Simulation summary

Crystal  Symmetry  Functional  Electrons per atom (filled shells, O 2p)  Band centre from the valence band top (filled shells, O 2p) [eV]
rhombohedral Al$_2$CaSb$_2$O$_7$  R32  r2SCAN  5.2  -2.68